Computed values

Task: estimate the DD-PBE0 on r2SCAN geometries result for an extra Zn atom in silicon-rich hydrogenated amorphous silicon nitride (SiN:H) with 13% H (charge +1, Fermi level at mid-gap, mean over cells' lowest sites) (remark: not checked against measurements; the glass is a bond-switching model).
Answer: formation energy with μ_Zn set to the energy of an isolated Zn atom 0.98 eV

Task: estimate the ωB97M-V//ωB97X-D3(BJ) result for the gas-phase dissociation Pt(CO)2(SMe2)⁺ → Pt(CO)2⁺ + Me2S (remark: not checked against measurements; far from the other functionals).
Answer: dissociation energy at 0 K 2.15 eV

Task: estimate the DD-r2SCAN result for Co on Mg's site in MgO (space group Fm-3m) (in its lowest form at each charge) (remark: the supercell may bias an open shell's anisotropy; not checked against measurements).
Answer: isotropic elastic dipole in charge state -1 with the Fermi level at the VBM (positive for lattice expansion) 4.1 eV

Q: What does r2SCAN-D4/SMD//B3LYP-D4 with no outer waters give for the ligand substitution reaction [Ru(C3H4N2)(H2O)5]³⁺ + C3H4N2 → [Ru(C3H4N2)2(H2O)4]³⁺ + H2O in water (ligand, in any protonation state: pyrazole) (remark: the same calculation in ωB97M-V/SMD missed its lab check; the method's mean absolute error on like measurements is 8.8 log units)?
A: The decadic logarithm of the complexation constant at 25 °C is 9.1.

Q: What does r2SCAN meta-GGA give for the CsCl-type IrAl(110) / 4 atomic planes of bcc Ta(110) / CsCl-type IrAl(110) junction (bottom-up layer order, 4:6:4 surface meshes in the common cell, largest strain 3.1%, in-plane misorientation of close-packed rows 16° between layers 1 and 2 and 16° between layers 2 and 3) (remark: an idealized interface)?
A: The net charge per unit area of the bottom IrAl from Bader analysis is -3.8 e/nm², the Bader charge transfer per unit area, Ta (positive when the Ta donates electrons) is 7.6 e/nm² and the net Bader charge per area of the upper IrAl is -3.8 e/nm².

Q: What does DFT (PBEsol) give for Mo on Al's site in zinc-blende AlP (space group F-43m) (charge +1, 2 unpaired electrons)?
A: The Mo–P interatomic distance (4 closest P neighbours) is 2.35 Å and the radial force constant k_r between Mo and each of its 4 nearest P neighbours is 9.6 eV/Å².

Q: What does ωB97M-V/SMD//B3LYP-D4 give for the fifth transition state in the aqueous oxidation of the Si-H bond of SiHF2-H by HO2⁻ (3 further explicit waters, etchant at 1 mol/L, multistep oxidation; at this point: H-O forms, Si-H breaks, O-O breaks and H transfer) (remark: probably too high, as this functional overestimates saddles with a long O-O bond)?
A: The Wiberg bond order (WBO) of the silicon–hydrogen bond to the leaving group is 0.48, the IAO charge on the central Si atom is 1.57 e and the IAO charge on the leaving H is -0.14 e.

Q: What does PBE0-D3(BJ) give for the gas-phase reaction [LiBr]2 → 2 LiBr?
A: The Δ_dissH(298 K) is 203.5 kJ/mol and the reaction entropy change at 298 K, 1 bar is 133 J/(mol K).